First-principles data

- rhombohedral Cu<sub>2</sub>NiSiO<sub>6</sub> (R3), start: HSE06: G0W0 from HSE06 band gap by G0W0 from HSE06 1.29 eV, least direct gap within one spin by G0W0 from HSE06 1.31 eV, splitting of the conduction edge between the spins by G0W0 from HSE06 4.01 eV, splitting of the valence edge between the spins by G0W0 from HSE06 0.40 eV
- cubic Cu<sub>2</sub>BeO<sub>4</sub> (Fd-3m), start: HSE06: G0W0 from HSE06 band gap by G0W0 from HSE06 2.50 eV, least direct gap within one spin by G0W0 from HSE06 2.80 eV, splitting of the conduction edge between the spins by G0W0 from HSE06 5.02 eV, splitting of the valence edge between the spins by G0W0 from HSE06 0.00 eV
- triclinic CuMn(CO<sub>3</sub>)<sub>2</sub> (P-1), start: HSE06: G0W0 from HSE06 band gap by G0W0 from HSE06 4.33 eV, least direct gap within one spin by G0W0 from HSE06 4.38 eV, splitting of the conduction edge between the spins by G0W0 from HSE06 2.56 eV, splitting of the valence edge between the spins by G0W0 from HSE06 1.07 eV
- Cu2Cd3O5 (C2/c), start: HSE06: G0W0 from HSE06 band gap by G0W0 from HSE06 1.43 eV, least direct gap within one spin by G0W0 from HSE06 1.73 eV, splitting of the conduction edge between the spins by G0W0 from HSE06 0.18 eV, splitting of the valence edge between the spins by G0W0 from HSE06 0.66 eV